First-principles data

| compound | symmetry | case | method | remark | result |
|---|---|---|---|---|---|
| hydroxylated (1̄11) surface of monoclinic HfO₂ with 2.3 terminal OH/nm² and 2.3 bridging OH/nm² | - | band of the antisymmetric Hf-O stretch of O bonded to two Hf (mixed with the skeletal bend at Hf bonded to seven O; one mode per cell) at the reacting site before the step (O)2HfCl2* + H2O → (O)2HfCl(OH)* + HCl (earlier: HfCl4 binds at O-H and loses Cl as HCl, then the grafted group loses Cl as HCl to another O-H), lateral cell size 1.3 nm² | rev-vdW-DF2 | not checked against measurements | absolute IR intensity A per cell (E-field perpendicular to the surface) 140 km/mol |
| gas-phase reaction between SiH₃N(CH₃)₂ and atomic H yielding SiH₃N(CH₂)(CH₃) and H₂ by abstraction | - | - | CCSD(T)//ωB97X-D3(BJ) | - | heat of reaction ΔH at 298 K -51.3 kJ mol⁻¹ |
| intermediate in the gas-phase formation of InH(CH₃)₂ and Al(CH₃)₃ from In(CH₃)₃ and AlH(CH₃)₂ via ligand exchange | - | singlet spin state, old bonds retained alongside the new | PBE0-D3(BJ)//ωB97X-D3(BJ) | not checked against measurements | relative enthalpy ΔH at 298 K (isolated reactants taken as zero) -108.7 kJ mol⁻¹ |
| amorphous multicomponent oxide with In, Ga and Zn cations in a mole ratio of 1:1:2 | - | Zn atom (bonded to 4 O at 1.92 to 2.05 Å), non-defective cell, melt-quench realization 5 | r²SCAN | such values missed their lab check; a learned potential made the glass | ⁶⁷Zn NQCC (C_Q) -20.2 MHz; asymmetry η_Q of the quadrupole coupling tensor 0.72 |
| cubic V | No. 229 | interstitial O (Oᵢ) diffusion | r2SCAN+rVV10 on rescaled r2SCAN geometries | the same calculation in r2SCAN missed its lab check on diffusivities; run without spin, though r2SCAN would give the crystal moments | 3D migration energy barrier E_m without zero-point correction 1.34 eV; energy barrier to diffusion in 3D with zero-point vibrational energy from r2SCAN 1.31 eV |
| amorphous In-Ga-Zn oxide (In:Ga:Zn = 3:2:1) | - | In atom (bonded to 5 O; 2.93 Å from the defect) at interstitial H (charge -1; as a hydroxyl; nearest metals In at 2.6 Å, In at 2.7 Å, In at 2.9 Å, In at 2.9 Å and Ga at 3.2 Å) | HSE06 on r2SCAN geometries | such values missed their lab check, which had only other elements; a learned potential made the glass; it may ionize in a larger cell; metals trap two of the electrons, and in HSE06 such forms are almost never as stable as charge +1; the sign means little, as η is near 1 | ¹¹⁵In NMR quadrupolar coupling parameter C_Q -203 MHz |
| clean (2×1)-reconstructed Si₀.₅Ge₀.₅(001) under −2.0% epitaxial strain, matched to Si | - | reaction AsH3(g) → AsH2* + H* (dissociative adsorption; AsH2 goes to the Ge atom and H to the Si atom) at the two atoms of one dimer (bare Si and bare Ge), 2.36 nm² slab cell | transition-state theory on HSE06-D3(BJ)//r2SCAN+rVV10 | r2SCAN+rVV10 missed its lab check on barriers; a higher saddle may lie on the way; one random arrangement of the alloy | base-10 logarithm of the per-site rate (s⁻¹, per free site) of barrier crossing from the gas at 1 Torr and 400 °C 2.8; base-10 logarithm of the per-site rate (s⁻¹, per free site) of barrier crossing from the gas at 1 Torr and 600 °C 3.0; base-10 logarithm of the per-site rate (s⁻¹, per free site) of barrier crossing from the gas at 1 Torr and 800 °C 3.1; base-10 logarithm of the per-site rate (s⁻¹, per free site) of barrier crossing from the gas at 1 Torr and 1000 °C 3.2 |
| gas-phase reaction Mo(thd)3 + H2 → MoH(thd)2 + Hthd | - | thd: 2,2,6,6-tetramethyl-3,5-heptanedionato | ωB97M-V//PBE0-D3(BJ) | not checked against measurements | heat of reaction at 298 K (ΔH, negative if exothermic) 204.4 kJ mol⁻¹; ΔG (298 K, 1 bar) 177 kJ mol⁻¹; ΔG (500 K, 1 bar) 158 kJ mol⁻¹; ΔG (700 K, 1 bar) 139 kJ mol⁻¹ |
| monoclinic InGaZnO₄ | No. 10 | V_O-Hᵢ complex, row-ordered Ga/Zn, charge state +1, at the O site coordinated by 2 Ga (1.88–2.15 Å) and 2 Zn (1.97 Å) | r²SCAN | - | net atomic charge from Bader analysis for one Ga atom 1.8 Å from the center of the defect 1.80 e; q_Bader(Zn) averaged over 2 atoms 2.0 Å from the defect center 1.27 e; net atomic charge from Bader analysis for one Ga atom 2.5 Å from the center of the defect 1.88 e; net atomic charge from Bader analysis for one O atom 2.5 Å from the center of the defect -1.29 e; q_Bader(O) averaged over 2 atoms 2.7 Å from the defect center -1.29 e; net atomic charge from Bader analysis for one O atom 2.8 Å from the center of the defect -1.30 e |
| gas-phase dissociative ionization e⁻ + Zr(OMe) → Zr + OCH3⁺ (rearranged) + 2 e⁻ | - | - | B2GP-PLYP-D3(BJ)//ωB97X-D3(BJ) | not checked against measurements; spin-contaminated; an atom's spin-orbit lowering may be too small | thermochemical threshold at 0 K 12.00 eV |
| gas-phase reaction between RuO₄ and HCHO yielding the addition product RuO₂(HCOO)(OH) | - | - | r2SCAN-D4//ωB97X-D3(BJ) | not checked against measurements | heat of reaction ΔH at 298 K -203.9 kJ mol⁻¹ |
| C | Fd-3m | interstitial F, neutral, 1 unpaired electron, 1e20 defects/cm³ | r2SCAN + T-matrix and Boltzmann transport | this method missed its lab check; leaves out scattering by the defect's spin or reorientation; rough, as an atom is too loosely held to be harmonic | mean phonon relaxation rate due to defect scattering at 4 THz 1.5 ns⁻¹; mean phonon relaxation rate due to defect scattering at 6 THz 180 ns⁻¹; mean phonon relaxation rate due to defect scattering at 8 THz 9.0 ns⁻¹; mean phonon relaxation rate due to defect scattering at 12 THz 13 ns⁻¹; mean phonon relaxation rate due to defect scattering at 16 THz 56 ns⁻¹; mean phonon relaxation rate due to defect scattering at 24 THz 84 ns⁻¹ |
| gas-phase reaction Y(SH)3 → Y(SH)2 + SH | - | - | a collision-limit estimate on ωB97M-V//PBE0-D3(BJ) | not checked against measurements | maximum possible log10 k∞ at 200 °C, k∞ in s⁻¹ -26.6; maximum possible log10 k∞ at 300 °C, k∞ in s⁻¹ -18.9; maximum possible log10 k∞ at 400 °C, k∞ in s⁻¹ -13.5 |
| MgZn2-type CsNa₂ | - | after r2SCAN structural relaxation | r2SCAN with spin–orbit coupling | - | specific Sharvin conductance, (0001) plane 0.163 ×10¹⁵ S/m²; specific Sharvin conductance, (101̄0) plane 0.201 ×10¹⁵ S/m²; specific Sharvin conductance, (112̄0) plane 0.201 ×10¹⁵ S/m²; specific Sharvin conductance, (101̄1) plane 0.213 ×10¹⁵ S/m² |
| amorphous multicomponent oxide with In, Ga and Zn cations in a mole ratio of 1:2:1 | - | O atom (bonded to 2 In and 1 Ga; 3.22 Å from the defect) at an O vacancy holding one H (charge -1; as H on metal; the missing O was bonded to 1 In and 2 Ga; nearest metals In at 1.6 Å, Ga at 1.7 Å, Ga at 2.0 Å, Zn at 3.4 Å and In at 3.8 Å) | HSE06 on r2SCAN geometries | such values missed their lab check; a learned potential made the glass; metals trap two of the electrons, and in HSE06 such forms are almost never as stable as charge +1; the sign means little, as η is near 1 | nuclear quadrupole coupling constant C_Q of ¹⁷O 4.75 MHz |
| wurtzite AlN | - | Ta_Al center, charge state 0, 2 unpaired spins | PBEsol (partly with r2SCAN force constants) + T-matrix | not checked against measurements; leaves out scattering by the defect's spin or reorientation | frequency of resonant phonon scattering 3.0 THz |